DFT results

With ωB97M-V/SMD//B3LYP-D4, we obtain for the aqueous cleavage of the Sn-O bond of Sn(OH)3-OIn(OH)2(H2O) (a cluster model of an oxide of In, Ga, Zn or Sn, such as IGZO or ITO) by HF with H3O⁺ (3 further explicit waters, etchant at 1 mol/L, its parts already together, a path on which the metal first binds the new group) (remark: this method missed its lab check; the metal has fewer neighbors than in many solids, so may react far more easily than its film; the metal may hold too few waters; ωB97M-V's barriers on metals are below measured ones; forms with a further bridge, which can be much lower, were left out) a log10 of the Eyring rate per bond in s⁻¹ (25 °C, 1 mol/L of preassociated etchant) of 3.9.

With r²SCAN-D4/SMD//B3LYP-D4, we obtain for the aqueous cleavage of the Si-O bond of SiF-O at a bridgehead of the cage Si(OSiH2O)3SiH (a cluster model of SiO2) by HF with H3O⁺ (3 further explicit waters, etchant at 1 mol/L, its parts already together, associative path) (remark: this method missed its lab check; the change with temperature is unreliable) a log10 of the Eyring rate per bond in s⁻¹ (80 °C, 1 mol/L of preassociated etchant) of 1.2.

Calculations on aqueous Ge–Ge bond scission in the Ge model cluster GeH$_2$(GeH$_3$)–GeH$_3$ by HF (2 further explicit waters, etchant at 1 mol/L, direct path with no adduct) with ωB97M-V/C-PCM//B3LYP-D4 (remark: this method missed its lab check; the change with temperature is unreliable; ωB97M-V's barriers for Ge and SiGe are far above those from measured etch rates) yield a log10 of the Eyring rate per bond in s⁻¹ (80 °C, 1 mol/L of etchant) of -18.0.

With r²SCAN-D4/SMD//B3LYP-D4, we obtain for the silicon nitride wet-etch step in which water, aided by NH$_3$, cleaves the Si-N bond of the model cluster Si(NHSiH$_3$)$_2$(NH$_2$)-NHSiH$_3$ in aqueous solution (3 further explicit waters, etchant at 1 mol/L, associative path) (remark: this method missed its lab check; the change with temperature is unreliable; ωB97M-V's Si-N barriers are far below those from measured etch rates) a log10 of the Eyring rate per bond in s⁻¹ (80 °C, 1 mol/L of etchant) of 2.8.

Calculations on the aqueous cleavage of the Si-Si bond of SiF3-SiH2PH2 (a cluster model of phosphorus-doped silicon) by F⁻ (3 further explicit waters, etchant at 1 mol/L, associative path) with r²SCAN-D4/SMD//B3LYP-D4 (remark: this method missed its lab check; the change with temperature is unreliable) yield a log10 of the Eyring rate per bond in s⁻¹ (80 °C, 1 mol/L of etchant) of 3.7.

With PBE0-D3(BJ)/SMD//B3LYP-D4, we obtain for Si-Si bond cleavage by aqueous OH⁻ in the Si(OSiH$_3$)(SiH$_3$)$_2$-SiH$_3$ cluster model of silicon beneath its native oxide (3 further explicit waters, etchant at 1 mol/L, associative path) (remark: this method missed its lab check; the change with temperature is unreliable) a log10 of the Eyring rate per bond in s⁻¹ (80 °C, 1 mol/L of etchant) of 5.9.

With ωB97M-V/C-PCM//B3LYP-D4, we obtain for the aqueous cleavage of the Si-O bond of Si(OSi(OH)3)2F-OSi(OH)3 (a cluster model of SiO2) by OH⁻ (3 further explicit waters, etchant at 1 mol/L, associative path) (remark: this method missed its lab check; rough, as its top isn't a saddle) a log10 of the Eyring rate per bond in s⁻¹ (25 °C, 1 mol/L of etchant) of 2.8.

Calculations on Si–Si scission by aqueous NH$_4$⁺/HF$_2$⁻ in SiH$_2$F-SiH$_3$ (Si cluster model) (3 further explicit waters, etchant at 1 mol/L, its parts already together, associative path) with ωB97M-V/C-PCM//B3LYP-D4 (remark: this method missed its lab check; the change with temperature is unreliable) yield a log10 of the Eyring rate per bond in s⁻¹ (80 °C, 1 mol/L of preassociated etchant) of 0.3.

Calculations on the aqueous-phase scission of the Si–Si bond in SiH$_3$-SiH$_3$ (a molecular model of silicon) by HF (6 further explicit waters, etchant at 1 mol/L, associative path) with PBE0-D3(BJ)/SMD//B3LYP-D4 (remark: this method missed its lab check; the change with temperature is unreliable) yield a log10 of the Eyring rate per bond in s⁻¹ (80 °C, 1 mol/L of etchant) of -3.5.

With LC-ωPBE-D3(BJ)/SMD//B3LYP-D4, we obtain for Si-Si bond oxidation by Cl$_2$ in water (silicon cluster model Si(SiH$_3$)(OH)$_2$-SiH$_3$) (3 further explicit waters, etchant at 1 mol/L, one-step oxidation) (remark: this method missed its lab check; the change with temperature is unreliable) a log10 of the Eyring rate per bond in s⁻¹ (80 °C, 1 mol/L of etchant) of -0.5.

Calculations on Si–N scission by H$_3$PO$_4$(aq) at SiF$_2$-NH in cyclo-SiF$_2$NH(SiH$_2$NH) (Si3N4 cluster model) (3 further explicit waters, etchant at 1 mol/L, associative path) with PBE0-D3(BJ)/SMD//B3LYP-D4 (remark: this method missed its lab check; the change with temperature is unreliable; ωB97M-V's Si-N barriers are far below those from measured etch rates) yield a log10 of the Eyring rate per bond in s⁻¹ (80 °C, 1 mol/L of etchant) of 6.7 and a log10 of the Eyring rate per bond in s⁻¹ (160 °C, 1 mol/L of etchant) of 6.4.

Calculations on the aqueous cleavage of the Si-Si bond of SiF3-SiH2CH3 (a cluster model of carbon-doped silicon) by HF2⁻ (3 further explicit waters, etchant at 1 mol/L, associative path) with PBE0-D3(BJ)/SMD//B3LYP-D4 (remark: this method missed its lab check; the change with temperature is unreliable) yield a log10 of the Eyring rate per bond in s⁻¹ (80 °C, 1 mol/L of etchant) of -0.8.

With PBE0-D3(BJ)/SMD//B3LYP-D4, we obtain for the aqueous-phase reaction of H$_3$PO$_4$, aided by H$_3$O⁺, with the silicon nitride model compound Si(NH$_2$)$_2$F-N(SiH$_3$)$_2$ to break the Si–N bond (3 further explicit waters, etchant at 1 mol/L, its parts already together, associative path) (remark: this method missed its lab check; the change with temperature is unreliable; probably overstates the barrier, as another protonated group would leave first; ωB97M-V's Si-N barriers are far below those from measured etch rates) a log10 of the Eyring rate per bond in s⁻¹ (80 °C, 1 mol/L of preassociated etchant) of 9.0 and a log10 of the Eyring rate per bond in s⁻¹ (160 °C, 1 mol/L of preassociated etchant) of 9.4.

Calculations on aqueous-phase scission of the scandium–nitrogen bond in Sc(OH)$_2$(H$_2$O)-NHSc(OH)$_2$(H$_2$O) (a molecular model for ScN) by the HF$_2$⁻ ion (3 further explicit waters, etchant at 1 mol/L, a path on which the metal first binds the new group) with PBE0-D3(BJ)/SMD//B3LYP-D4 (remark: this method missed its lab check; the metal has fewer neighbors than in many solids, so may react far more easily than its film; the metal may hold too few waters; ωB97M-V's barriers on metals are below measured ones; forms with a further bridge, which can be much lower, were left out) yield a log10 of the Eyring rate per bond in s⁻¹ (25 °C, 1 mol/L of etchant) of 5.6.

Calculations on Ga–P bond oxidation in Ga(OH)$_2$(H$_2$O)-PH$_2$ (GaP cluster model) by aqueous H$_2$O$_2$ (2 further explicit waters, etchant at 1 mol/L, multistep oxidation) with LC-ωPBE-D3(BJ)/SMD//B3LYP-D4 (remark: this method missed its lab check; the change with temperature is unreliable; the metal has fewer neighbors than in many solids, so may react far more easily than its film; the metal may hold too few waters; ωB97M-V's barriers on metals are below measured ones) yield a log10 of the Eyring rate per bond in s⁻¹ (80 °C, 1 mol/L of etchant) of -4.6.

Calculations on the In-O hydrolysis step in acidic wet etching of In$_2$O$_3$ (modeled by the InCl$_2$(H$_2$O)-OIn(OH)$_2$(H$_2$O) cluster) with aqueous H$_3$O⁺ (3 further explicit waters, etchant at 1 mol/L, hydrolysis) with LC-ωPBE-D3(BJ)/SMD//B3LYP-D4 (remark: this method missed its lab check; the change with temperature is unreliable; the metal has fewer neighbors than in many solids, so may react far more easily than its film; the metal may hold too few waters; ωB97M-V's barriers on metals are below measured ones; forms with a further bridge, which can be much lower, were left out) yield a log10 of the Eyring rate per bond in s⁻¹ (80 °C, 1 mol/L of etchant) of 7.2 and a log10 of the Eyring rate per bond in s⁻¹ (160 °C, 1 mol/L of etchant) of 8.1.

Calculations on the aqueous cleavage of the Si-H bond of Si(CH3)3-H (a cluster model of hydrogen-rich SiC or SiCO) by HF (3 further explicit waters, etchant at 1 mol/L, direct path with no adduct) with PBE0-D3(BJ)/SMD//B3LYP-D4 (remark: this method missed its lab check; the change with temperature is unreliable) yield a log10 of the Eyring rate per bond in s⁻¹ (80 °C, 1 mol/L of etchant) of -7.6.

With r²SCAN-D4/SMD//B3LYP-D4, we obtain for the aqueous cleavage of the Si-O bond of Si(CH2CH2CF3)(CH3)2-OSiH3 (a cluster model of a silylated oxide or low-k film) by F⁻ (3 further explicit waters, etchant at 1 mol/L, associative path) (remark: this method missed its lab check; the change with temperature is unreliable) a log10 of the Eyring rate per bond in s⁻¹ (80 °C, 1 mol/L of etchant) of -1.8.

Calculations on HF attack on a ScF$_2$(H$_2$O)-OSc(OH)$_2$(H$_2$O) cluster representing Sc$_2$O$_3$ with Sc–O bond rupture in aqueous medium (3 further explicit waters, etchant at 1 mol/L, a path on which the metal first binds the new group) with ωB97M-V/SMD//B3LYP-D4 (remark: this method missed its lab check; the change with temperature is unreliable; the metal has fewer neighbors than in many solids, so may react far more easily than its film; the metal may hold too few waters; ωB97M-V's barriers on metals are below measured ones; forms with a further bridge, which can be much lower, were left out) yield a log10 of the Eyring rate per bond in s⁻¹ (80 °C, 1 mol/L of etchant) of 5.6.

With ωB97M-V/C-PCM//B3LYP-D4, we obtain for the aqueous cleavage of the Ge-O bond of Ge(GeH3)(OH)2-OGeH3 (a cluster model of germanium's native oxide) by acid hydrolysis with H3O⁺ (3 further explicit waters, etchant at 1 mol/L, associative path) (remark: this method missed its lab check; the change with temperature is unreliable; probably too high, as the hydronium must stay beside the bond) a log10 of the Eyring rate per bond in s⁻¹ (80 °C, 1 mol/L of etchant) of 4.6 and a log10 of the Eyring rate per bond in s⁻¹ (160 °C, 1 mol/L of etchant) of 4.1.

Calculations on the reaction of the SiGe model cluster Ge(OH)$_3$-SiH$_3$ with OH⁻ and N(CH$_3$)$_4$⁺ in water that breaks the Ge–Si bond (3 further explicit waters, etchant at 1 mol/L, its parts already together, associative path) with r²SCAN-D4/SMD//B3LYP-D4 (remark: this method missed its lab check; the change with temperature is unreliable; ωB97M-V's barriers for Ge and SiGe are far above those from measured etch rates) yield a log10 of the Eyring rate per bond in s⁻¹ (80 °C, 1 mol/L of preassociated etchant) of -0.2.

Calculations on the reaction in which OH⁻ cleaves the B–O bond of the borosilicate glass model fragment B(OH)$_2$-OSi(OH)$_3$ in an aqueous medium (no further explicit waters, etchant at 1 mol/L, associative path) with r²SCAN-D4/SMD//B3LYP-D4 (remark: this method missed its lab check; the change with temperature is unreliable; with so few waters the barrier may be far off) yield a log10 of the Eyring rate per bond in s⁻¹ (80 °C, 1 mol/L of etchant) of 4.9.

With PBE0-D3(BJ)/SMD//B3LYP-D4, we obtain for the aqueous cleavage of the Ge-Si bond of Ge(OH)-Si at a corner of a ten-atom cage cut from silicon and capped with H, as on a (111) face, with Si elsewhere (a cluster model of SiGe) by F⁻ (3 further explicit waters, etchant at 1 mol/L, direct path with no adduct) (remark: this method missed its lab check; the change with temperature is unreliable; ωB97M-V's barriers for Ge and SiGe are far above those from measured etch rates) a log10 of the Eyring rate per bond in s⁻¹ (80 °C, 1 mol/L of etchant) of -10.4.

With LC-ωPBE-D3(BJ)/SMD//B3LYP-D4, we obtain for the aqueous cleavage of the Si-O bond of Si(OH)3-OHf(OH)3 (a cluster model of a silicate of Hf) by F⁻ (3 further explicit waters, etchant at 1 mol/L, associative path) (remark: this method missed its lab check; the metal has fewer neighbors than in many solids, so may react far more easily than its film; the metal may hold too few waters; forms with a further bridge, which can be much lower, were left out) a log10 of the Eyring rate per bond in s⁻¹ (25 °C, 1 mol/L of etchant) of 2.4.